Relaxed structures from a DFT study of these cases:
- the reaction Ag(CO)* + CO(g) → Ag(CO)2* at a top Ag atom (originally bonded to 4 Cl) on AgCl(100)
- the reaction Ag* + Cl* → Ag vacancy + AgCl(g) at a top Ag atom (originally bonded to 4 Cl) on AgCl(100)
- a top Ag atom (originally bonded to 4 Cl) carrying 1 CO on AgCl(100)
- a top Ag atom (originally bonded to 4 Cl) carrying 2 CO on AgCl(100)

They can include metastable forms and reference structures, such as a clean host or a free molecule. Learned potentials proposed many of the starting structures, and made any amorphous part.

A slab (Ag48C2Cl48O2), relaxed in r2SCAN+rVV10 with the first 24 atoms held:
100
Lattice="14.0213 0 0 5.3928 12.9428 0 0 0 27.5" pbc="T T F"
Cl 13.381 0.359 6.003
Cl 8.549 1.81 6.003
Cl 2.591 2.523 6
Cl 11.781 3.973 6.004
Cl 5.829 4.673 6.002
Cl 15.015 6.129 6.002
Cl 9.067 6.83 6.003
Cl 4.235 8.28 6.004
Cl 12.298 8.995 6
Cl 7.466 10.445 6.003
Cl 15.536 11.145 6.001
Cl 10.701 12.6 6.002
Ag 2.151 0.053 6.426
Ag 11.001 1.276 6.421
Ag 5.385 2.205 6.422
Ag 14.23 3.431 6.425
Ag 8.618 4.361 6.425
Ag 3.445 5.585 6.424
Ag 11.858 6.525 6.427
Ag 6.687 7.746 6.421
Ag 15.091 8.678 6.423
Ag 9.914 9.901 6.424
Ag 18.325 10.831 6.424
Ag 13.153 12.059 6.423
Ag 8.621 1.066 8.663
Ag 3.245 2.142 8.655
Ag 11.845 3.227 8.658
Ag 15.097 5.371 8.677
Ag 9.74 6.487 8.664
Ag 4.308 7.524 8.667
Ag 12.959 8.635 8.685
Ag 7.533 9.676 8.678
Ag 16.203 10.779 8.681
Ag 10.776 11.852 8.659
Ag 5.423 12.934 8.667
Ag 6.482 4.323 8.804
Cl 11.293 0.505 8.991
Cl 5.971 1.652 8.997
Cl 14.507 2.669 9.009
Cl 9.199 3.807 9.004
Cl 3.742 4.819 9.024
Cl 12.448 5.967 9.012
Cl 6.982 6.973 9.018
Cl 15.67 8.119 9.022
Cl 10.215 9.164 9.013
Cl 4.88 10.267 9.023
Cl 13.456 11.301 9.002
Cl 8.116 12.411 9.015
Cl 14.023 0.024 11.486
Cl 8.6 1.065 11.472
Cl 3.208 2.159 11.451
Cl 11.798 3.256 11.458
Cl 15.052 5.388 11.487
Cl 9.751 6.55 11.468
Cl 4.286 7.541 11.465
Cl 12.953 8.688 11.507
Cl 7.519 9.686 11.483
Cl 16.195 10.854 11.522
Cl 10.748 11.902 11.466
Cl 6.53 4.3 11.644
Ag 11.36 0.579 11.761
Ag 5.925 1.7 11.783
Ag 14.529 2.727 11.819
Ag 9.133 3.845 11.813
Ag 3.803 4.842 11.8
Ag 12.41 5.99 11.836
Ag 6.992 6.978 11.831
Ag 15.656 8.112 11.806
Ag 10.209 9.22 11.848
Ag 4.854 10.251 11.848
Ag 13.462 11.335 11.795
Ag 8.077 12.431 11.845
Ag 9.356 0.431 13.912
Ag 12.378 2.489 13.952
Ag 10.124 5.803 14.018
Ag 4.924 6.848 14.02
Ag 11.32 11.188 13.956
Ag 5.807 12.176 14.044
Ag 3.519 1.636 14.066
Ag 15.421 4.817 14.088
Ag 13.211 7.924 14.122
Ag 8.015 9.131 14.096
Ag 16.532 10.07 14.064
Cl 5.938 0.889 14.43
Cl 9.563 3.013 14.414
Cl 1.036 2.199 14.5
Cl 4.024 4.513 14.476
Cl 12.58 5.143 14.483
Cl 7.698 6.645 14.508
Cl 15.661 7.517 14.476
Cl 5.022 9.433 14.477
Cl 8.277 11.675 14.482
Cl 10.84 8.733 14.557
Cl 14.021 11.034 14.552
Cl 17.376 12.905 14.566
Ag 7.503 2.366 15.896
C 6.562 4.095 16.606
C 8.479 0.838 17.037
O 6.138 4.986 17.145
O 9.042 0.054 17.614

A slab (Ag48C2Cl48O2), relaxed in r2SCAN+rVV10 with the first 24 atoms held:
100
Lattice="14.0213 0 0 5.3928 12.9428 0 0 0 27.5" pbc="T T F"
Cl 13.381 0.359 6.003
Cl 8.549 1.81 6.003
Cl 2.591 2.523 6
Cl 11.781 3.973 6.004
Cl 5.829 4.673 6.002
Cl 15.015 6.129 6.002
Cl 9.067 6.83 6.003
Cl 4.235 8.28 6.004
Cl 12.298 8.995 6
Cl 7.466 10.445 6.003
Cl 15.536 11.145 6.001
Cl 10.701 12.6 6.002
Ag 2.151 0.053 6.426
Ag 11.001 1.276 6.421
Ag 5.385 2.205 6.422
Ag 14.23 3.431 6.425
Ag 8.618 4.361 6.425
Ag 3.445 5.585 6.424
Ag 11.858 6.525 6.427
Ag 6.687 7.746 6.421
Ag 15.091 8.678 6.423
Ag 9.914 9.901 6.424
Ag 18.325 10.831 6.424
Ag 13.153 12.059 6.423
Ag 8.619 1.068 8.666
Ag 3.242 2.147 8.655
Ag 11.842 3.23 8.659
Ag 15.091 5.374 8.68
Ag 9.735 6.491 8.665
Ag 4.305 7.529 8.671
Ag 12.954 8.637 8.681
Ag 7.528 9.683 8.678
Ag 16.201 10.781 8.681
Ag 10.774 11.856 8.657
Ag 5.419 12.938 8.667
Ag 6.477 4.328 8.807
Cl 11.289 0.508 8.99
Cl 5.971 1.657 8.997
Cl 14.506 2.673 9.009
Cl 9.193 3.809 9.003
Cl 3.738 4.823 9.025
Cl 12.443 5.967 9.011
Cl 6.979 6.977 9.018
Cl 15.669 8.119 9.021
Cl 10.211 9.167 9.01
Cl 4.875 10.27 9.024
Cl 13.456 11.304 9.001
Cl 8.113 12.416 9.014
Cl 3.205 2.162 11.449
Cl 14.015 0.025 11.482
Cl 8.6 1.067 11.478
Cl 11.797 3.259 11.455
Cl 15.049 5.391 11.49
Cl 9.747 6.552 11.466
Cl 4.287 7.545 11.47
Cl 12.945 8.688 11.497
Cl 7.518 9.696 11.478
Cl 16.188 10.855 11.519
Cl 10.747 11.907 11.46
Cl 6.527 4.305 11.649
Ag 11.353 0.582 11.762
Ag 5.925 1.706 11.781
Ag 14.525 2.73 11.82
Ag 9.13 3.848 11.81
Ag 3.802 4.848 11.8
Ag 12.407 5.996 11.84
Ag 6.994 6.986 11.831
Ag 15.652 8.114 11.804
Ag 10.203 9.227 11.848
Ag 13.453 11.334 11.795
Ag 8.074 12.44 11.846
Ag 4.849 10.255 11.854
Ag 9.351 0.434 13.92
Ag 12.368 2.481 13.95
Ag 10.132 5.81 14.018
Ag 4.944 6.841 14.021
Ag 11.298 11.185 13.956
Ag 5.821 12.188 14.038
Ag 3.53 1.652 14.065
Ag 15.394 4.824 14.099
Ag 13.222 7.939 14.119
Ag 8.005 9.13 14.092
Ag 16.542 10.089 14.064
Cl 5.942 0.89 14.425
Cl 9.573 3.023 14.41
Cl 1.032 2.177 14.489
Cl 3.99 4.523 14.476
Cl 12.593 5.139 14.482
Cl 7.698 6.645 14.511
Cl 15.669 7.544 14.474
Cl 10.843 8.714 14.547
Cl 5.036 9.437 14.475
Cl 14.003 11.036 14.545
Cl 8.294 11.671 14.476
Cl 17.374 12.892 14.566
Ag 7.566 2.271 15.915
C 6.607 4.011 16.61
C 8.555 0.769 17.056
O 6.165 4.91 17.118
O 9.136 0.005 17.641

A slab (Ag48C2Cl48O2), relaxed in r2SCAN+rVV10 with the first 24 atoms held:
100
Lattice="14.0213 0 0 5.3928 12.9428 0 0 0 27.5" pbc="T T F"
Cl 13.381 0.359 6.003
Cl 8.549 1.81 6.003
Cl 2.591 2.523 6
Cl 11.781 3.973 6.004
Cl 5.829 4.673 6.002
Cl 15.015 6.129 6.002
Cl 9.067 6.83 6.003
Cl 4.235 8.28 6.004
Cl 12.298 8.995 6
Cl 7.466 10.445 6.003
Cl 15.536 11.145 6.001
Cl 10.701 12.6 6.002
Ag 2.151 0.053 6.426
Ag 11.001 1.276 6.421
Ag 5.385 2.205 6.422
Ag 14.23 3.431 6.425
Ag 8.618 4.361 6.425
Ag 3.445 5.585 6.424
Ag 11.858 6.525 6.427
Ag 6.687 7.746 6.421
Ag 15.091 8.678 6.423
Ag 9.914 9.901 6.424
Ag 18.325 10.831 6.424
Ag 13.153 12.059 6.423
Ag 0.016 0.021 8.669
Ag 8.63 1.063 8.662
Ag 3.244 2.146 8.665
Ag 11.845 3.222 8.665
Ag 15.099 5.381 8.673
Ag 9.737 6.47 8.685
Ag 4.316 7.54 8.675
Ag 12.96 8.621 8.682
Ag 7.533 9.673 8.677
Ag 16.206 10.797 8.673
Ag 10.77 11.838 8.659
Ag 6.495 4.316 8.803
Cl 11.3 0.52 9.011
Cl 5.961 1.643 8.997
Cl 14.534 2.693 9.012
Cl 9.187 3.815 9.032
Cl 3.762 4.815 8.996
Cl 12.443 5.968 9.014
Cl 6.983 6.975 9.019
Cl 15.687 8.117 9.012
Cl 10.193 9.145 9.016
Cl 4.903 10.28 9.016
Cl 13.431 11.282 8.994
Cl 8.118 12.415 8.997
Cl 8.612 1.013 11.441
Cl 11.828 3.265 11.449
Cl 14.035 0.068 11.475
Cl 3.215 2.19 11.49
Cl 15.087 5.405 11.481
Cl 9.746 6.537 11.519
Cl 4.303 7.542 11.481
Cl 12.949 8.676 11.5
Cl 7.5 9.687 11.519
Cl 16.209 10.835 11.474
Cl 10.679 11.888 11.477
Ag 5.96 1.687 11.744
Cl 6.522 4.308 11.668
Ag 3.816 4.847 11.73
Ag 12.42 5.982 11.835
Ag 7.028 6.96 11.813
Ag 15.67 8.133 11.805
Ag 10.221 9.195 11.841
Ag 4.837 10.285 11.834
Ag 13.455 11.322 11.772
Ag 8.024 12.39 11.776
Ag 11.293 0.586 11.865
Ag 14.498 2.756 11.861
Ag 9.129 3.769 11.871
Ag 11.326 11.189 13.94
Ag 3.445 1.328 13.962
Ag 12.274 2.554 14.027
Ag 10.028 5.684 14.043
Ag 5.048 7.022 14.012
Ag 5.833 12.231 14.024
Ag 9.152 0.551 14.089
Ag 15.311 4.862 14.096
Ag 13.173 7.954 14.139
Ag 8.038 9.12 14.087
Ag 16.504 10.133 14.065
Cl 5.998 0.927 14.37
Cl 9.517 3.015 14.449
Cl 11.999 0.007 14.485
Cl 1.089 2.261 14.539
Cl 3.977 4.742 14.471
Cl 12.555 5.178 14.494
Cl 15.622 7.559 14.466
Cl 4.993 9.572 14.499
Cl 14.017 11.072 14.485
Cl 7.657 6.665 14.593
Cl 10.809 8.749 14.568
Cl 8.273 11.669 14.585
Ag 5.284 2.999 15.859
C 7.029 3.904 16.615
C 3.756 2.005 16.978
O 7.881 4.377 17.174
O 2.981 1.452 17.578

A slab (Ag48C2Cl48O2), relaxed in r2SCAN+rVV10 with the first 24 atoms held:
100
Lattice="14.0213 0 0 5.3928 12.9428 0 0 0 27.5" pbc="T T F"
Cl 13.381 0.359 6.003
Cl 8.549 1.81 6.003
Cl 2.591 2.523 6
Cl 11.781 3.973 6.004
Cl 5.829 4.673 6.002
Cl 15.015 6.129 6.002
Cl 9.067 6.83 6.003
Cl 4.235 8.28 6.004
Cl 12.298 8.995 6
Cl 7.466 10.445 6.003
Cl 15.536 11.145 6.001
Cl 10.701 12.6 6.002
Ag 2.151 0.053 6.426
Ag 11.001 1.276 6.421
Ag 5.385 2.205 6.422
Ag 14.23 3.431 6.425
Ag 8.618 4.361 6.425
Ag 3.445 5.585 6.424
Ag 11.858 6.525 6.427
Ag 6.687 7.746 6.421
Ag 15.091 8.678 6.423
Ag 9.914 9.901 6.424
Ag 18.325 10.831 6.424
Ag 13.153 12.059 6.423
Ag 8.649 1.062 8.639
Ag 0.025 0.015 8.705
Ag 3.269 2.14 8.691
Ag 11.847 3.221 8.659
Ag 15.12 5.388 8.681
Ag 9.718 6.467 8.712
Ag 4.295 7.545 8.666
Ag 12.943 8.637 8.682
Ag 7.515 9.677 8.685
Ag 16.204 10.81 8.666
Ag 10.798 11.835 8.653
Ag 6.504 4.329 8.811
Cl 11.348 0.55 9.023
Cl 5.952 1.66 9.012
Cl 14.572 2.676 8.989
Cl 9.196 3.825 9.02
Cl 3.755 4.784 9.017
Cl 12.467 5.947 9.011
Cl 6.947 6.988 9.021
Cl 15.67 8.098 9.014
Cl 10.168 9.125 9
Cl 4.895 10.311 9.021
Cl 13.463 11.296 8.991
Cl 8.126 12.432 8.996
Cl 8.652 1.053 11.386
Cl 4.268 7.564 11.448
Cl 16.209 10.842 11.441
Cl 10.756 11.817 11.426
Cl 11.807 3.274 11.473
Cl 15.132 5.321 11.537
Cl 9.686 6.534 11.525
Cl 12.963 8.688 11.471
Cl 7.429 9.72 11.52
Cl 14.07 0.146 11.568
Cl 3.284 2.133 11.647
Ag 14.444 2.789 11.734
Cl 6.526 4.32 11.666
Ag 8.123 12.343 11.727
Ag 5.983 1.656 11.751
Ag 3.869 4.854 11.754
Ag 12.409 6.023 11.753
Ag 6.975 6.989 11.85
Ag 15.634 8.128 11.806
Ag 10.204 9.163 11.805
Ag 13.448 11.368 11.825
Ag 11.292 0.58 11.912
Ag 9.112 3.769 11.884
Ag 4.783 10.29 11.858
Ag 2.047 1.561 13.751
Ag 9.044 0.495 14.046
Ag 12.33 2.617 13.995
Ag 4.843 6.832 13.976
Ag 16.513 10.089 14.044
Ag 9.737 5.62 14.105
Ag 7.919 9.209 14.088
Ag 11.17 11.472 14.114
Ag 14.98 4.881 14.153
Ag 13.08 8.224 14.17
Ag 5.641 12.104 14.157
Cl 6.19 1.018 14.322
Cl 9.716 2.936 14.435
Cl 12.306 5.616 14.396
Cl 15.586 7.573 14.427
Cl 3.687 4.59 14.454
Cl 10.591 9.064 14.521
Cl 5.038 9.428 14.499
Cl 13.974 10.963 14.467
Cl 8.136 11.975 14.512
Cl 17.263 12.789 14.477
Cl 7.478 6.693 14.596
Cl 14.505 2.605 15.364
Ag 4.734 2.624 15.783
C 6.494 3.646 16.519
O 7.477 4.091 16.83
C 3.352 1.52 16.889
O 2.704 0.911 17.578

A molecule (AgC2ClO2), relaxed in r2SCAN+rVV10:
6
AgC2ClO2
Ag -0.401 -0.62 -0.665
Cl 0.677 -0.094 -2.587
C -1.459 -1.241 0.876
O -2.069 -1.604 1.752
C 1.227 1.413 0.464
O 2.025 2.146 0.16
